{"formula": "hexagonal Al₃Ir₂NiHf₃", "sg": "P-62m", "xc": "r2SCAN", "elastic shear modulus [GPa]": 79.6, "Young's modulus [GPa]": 208, "negative ratio of transverse to axial strain": 0.30, "theoretical density [g/cm³]": 11.9, "bulk modulus [GPa]": 175, "elastic anisotropy index Aᵁ": 1.2}
{"formula": "tetragonal CuTiZr₄", "sg": "P4/mmm", "xc": "r2SCAN", "elastic shear modulus [GPa]": 34.0, "Young's modulus [GPa]": 91.4, "negative ratio of transverse to axial strain": 0.34, "theoretical density [g/cm³]": 6.43, "bulk modulus [GPa]": 97.2, "elastic anisotropy index Aᵁ": 2.4}